{"compound": "YTi2N3", "space_group": "I4/mmm", "system": "-1% biaxial strain in the (001) plane", "method": "TM", "remark": "doubtful: the average over energy may be far from the value at the Fermi level itself, and can even change the other way", "density of states within about 0.2 eV of the Fermi level [states/eV per atom]": 0.395}
{"compound": "RuCu2", "space_group": "P-3m1", "method": "LAK", "density of states within about 0.2 eV of the Fermi level [states/eV per atom]": 0.788, "mean Fermi velocity [10⁵ m/s]": 4.417}
{"compound": "YV2Ru3", "space_group": "P4/mmm", "method": "DFT (LDA)", "density of states within about 0.2 eV of the Fermi level [states/eV per atom]": 0.884}
{"compound": "YAuPb", "space_group": "P6_3/mmc", "system": "on the lattice of YCuPb", "method": "rev-vdW-DF2", "density of states within about 0.2 eV of the Fermi level [states/eV per atom]": 0.484}
{"compound": "CsEuTe2", "space_group": "P6_3/mmc", "method": "DFT (PBEsol)", "density of states within about 0.2 eV of the Fermi level [states/eV per atom]": 1.341, "spin polarisation near the Fermi level [%]": 82.14, "largest spin moment on one atom [μB]": 6.351}
{"compound": "Au2Cu3NiIn2", "space_group": "Amm2", "method": "DFT (r2SCAN)", "density of states within about 0.2 eV of the Fermi level [states/eV per atom]": 0.355}
{"compound": "LiVNO", "space_group": "Pmmn", "method": "r2SCAN-L", "density of states within about 0.2 eV of the Fermi level [states/eV per atom]": 0.363}
{"compound": "AlB2-type plutonium diboride", "method": "v2-sregTM", "remark": "not the ground state", "density of states within about 0.2 eV of the Fermi level [states/eV per atom]": 1.067, "mean Fermi velocity [10⁵ m/s]": 2.064, "spin polarisation near the Fermi level [%]": 59.53, "largest spin moment on one atom [μB]": 3.904}